V2MoIr [Fm-3m]
functional: hybrid DFT (HSE06)
remark: doubtful
average Fermi velocity: 3.342 10⁵ m/s

TiAg [Pmma], biaxially strained by -2.4% in the (010) plane
functional: DFT (r2SCAN)
remark: without LO-TO splitting
ω_max(Γ): 241 cm-1

LuCoPO [P4/nmm], under biaxial strain of +1.5% in the (001) plane, other dimensions fixed
functional: DFT (PBEsol)
density of states within about 0.2 eV of the Fermi energy: 0.301 states/eV per atom
spin polarisation of the electronic states near the Fermi level: 16.57 %
maximum spin magnetic moment on a single atom: 0.466 μB
energy difference ΔE with respect to the unstrained lattice: 6.113 meV atom⁻¹
half-trace of the in-plane stress tensor (compression negative): 4.742 GPa

NaGeN [P6_3mc]
functional: AM05
atomic volume: 14 Å^3/atom

TiRuCoGa [F-43m], at p = 4 GPa
functional: PBEsol+DMFT
largest paramagnetic-state d-shell local moment at long times: 0.068 μB
highest instantaneous on-site magnetic moment of the d electrons: 1.537 μB
quasiparticle mass enhancement: 1.296

Cs2AgRhCl6 [P-3m1], under biaxial strain of +2% in the (10-10) plane, other dimensions fixed
functional: DFT (PBEsol)
frequency of the lowest Γ-point optical mode (negative values denote imaginary frequencies): 41.90 cm-1
ε∞ (isotropic average): 3.279
directionally averaged long-wavelength refractive index: 1.811

BaSrW2O8 [I-4]
functional: DFT (PBEsol)
Δn (ne − no): 0.008

RbScS2O8 [P-3m1]
functional: SevenNet-0 (machine-learned potential)
frequency of the lowest Γ-point optical mode (negative values denote imaginary frequencies): -51.12 cm-1

TlSbTe2 [R3m]
functional: BLYP
heat of formation: -0.2 eV/atom

Zn3CdAl4As4O4 [P1]
functional: hybrid DFT (HSE06)
mass density: 4.736 g/cc
mean nearest-neighbour (NN) spacing: 2.031 Å
lattice constant a: 6.079 Å
lattice constant b: 6.332 Å
lattice parameter c: 7.112 Å
average nearest-neighbor distance around Zn (CN = 3): 2.108 Å

Cu2ZnSiS4 [Pc]
functional: hybrid DFT (HSE06)
calculated band-gap energy: 3.1 eV
expt.: Cu2ZnSiS4 (β): optical gap 3.2 eV (powder, approximate, absorption edge of α/β mixture, diffuse reflectance)

AlAsSnSe [P3m1]
functional: optB88-vdW
atomic volume: 28 Å^3/atom

InGaAl2SbAs3 [Cm]
functional: MACE-MPA-0 (machine-learned potential)
Voigt–Reuss–Hill shear modulus: 26.56 GPa
polycrystalline Young's modulus (Hill): 69.43 GPa
maximum zone-centre vibrational frequency of the computational cell: 229.6 cm-1
isotropic Poisson ratio (VRH): 0.307
longitudinal sound speed in the polycrystalline material: 4.074 km/s
shear sound speed (polycrystalline): 2.150 km/s

Ca2RuZnO6 [I4/m], lattice fixed to that of Sr2RuZnO6
functional: PBEsol+SOC
net magnetic moment μ: 0.2 μ_B/atom

BeZnCd4Te6 [Cm]
functional: DFT (PBEsol)
atomic volume: 31 Å^3/atom

HfTiB4 [Pmmm]
functional: mBEEF
density of states within about 0.2 eV of the Fermi energy: 0.114 states/eV per atom

K3Li2I5 [Imm2]
functional: DFT (PBEsol)
heat of formation: -1.5 eV/atom

MnNiO2 [Cmmm]
functional: hybrid DFT (HSE06)
remark: doubtful
net magnetic moment μ: 1.2 μ_B/atom

Nb3Pd2 [I4/mmm]
functional: PET-OMat-S (machine-learned potential)
atomic volume: 17 Å^3/atom

CaCu2P2 [P-3m1]
functional: DFT (r2SCAN)
phonon-limited basal-plane resistivity at 300 K: 19.16 μΩ·cm
c-axis electron-phonon resistivity at 300 K: 52.08 μΩ·cm
λep: 0.465
mean free path of electrons at 300 K: 5.660 nm

TiMnTe4 [P-3m1], at p = 1 GPa
functional: r2SCAN+rVV10
density of states within about 0.2 eV of the Fermi energy: 0.497 states/eV per atom
spin polarisation of the electronic states near the Fermi level: 51.05 %
maximum spin magnetic moment on a single atom: 3.583 μB

MgCdZnS3 [P3m1], -3.6% biaxial strain in the (0001) plane
functional: DFT (r2SCAN)
energy difference ΔE with respect to the unstrained lattice: 22.12 meV atom⁻¹
half-trace of the in-plane stress tensor (compression negative): -4.451 GPa

TeAsI [P21/m]
functional: SevenNet-l3i5+D3(BJ) (machine-learned potential)
atomic volume: 31 Å^3/atom

Ti2SiGe3 [Amm2]
functional: DFT (LDA)
remark: doubtful: it includes the strain energy of another functional's geometry
heat of formation: -0.3 eV/atom